Computed values

an M-phase (P21/c) HfO2 (-111) film with 6 layers of metal ions and vacuum on both sides (bare, doped with 1 N for O and 1 F for O per 44 Å² cell, dopants in the outermost cation layer) was studied in r2SCAN+rVV10 (remark: this method missed its lab check), where its energy of segregation from the center of the slab (negative if exothermic) equals -0.835 eV per N.